First-principles data

M-phase (P21/c) HfO2 (001) film with 6 layers of metal ions and vacuum on both sides, 2×1 surface cell, unpassivated surfaces, 1 Ca_Hf and 1 V_O per 53 Å² supercell, dopants in the central layers of the slab by r2SCAN on r2SCAN+rVV10 geometries (remark: not checked against measurements) → solution energy (taking up rock-salt CaO and giving off monoclinic HfO2) 1.694 eV per Ca, magnitude of the change on doping in the vacuum-level step 0.28 eV